Simulation summary

an isolated slab with 6 metal-atom layers built from bulk P21/c HfO2 in the (-111) orientation (2 × H2O on each surface, 2 Y replacing Hf with 1 O vacancy per 44 Å², dopants in cation layer 1) was studied in r2SCAN on r2SCAN+rVV10 geometries (remark: not checked against measurements; includes a lasting rearrangement of the host), where its solution energy (taking up bixbyite Y2O3 and giving off monoclinic HfO2) equals -0.146 eV per Y.